First-principles data

At the DFT (r2SCAN) level, Li₃UN₃ [Pm-3m] shows a calculated band gap of 0.31 eV. At the r²SCAN+rVV10 level, (N₂H₅)(H₂PO₄) [P2₁2₁2₁] shows a calculated band gap of 6.15 eV. According to hybrid DFT (HSE06), Ba₂ScTaS₆ [P2₁/c] has a calculated band gap of 1.58 eV. According to hybrid DFT (HSE06), C₁₃H₁₂AgN₃S₂ [P-1] has a calculated band gap of 3.48 eV. At the hybrid DFT (HSE06) level, C₇H₆CdN₄S₂ [P2₁/c] shows a calculated band gap of 3.66 eV. According to hybrid DFT (HSE06), AgCuTiS₃ [P2₁/m] has a calculated band gap of 0.99 eV. At the hybrid DFT (HSE06) level, AgFe₂Cl₆ [C2] shows a calculated band gap of 1.66 eV. At the hybrid DFT (HSE06) level, RbNbS3 [Cmc21] shows a calculated band gap of 1.30 eV.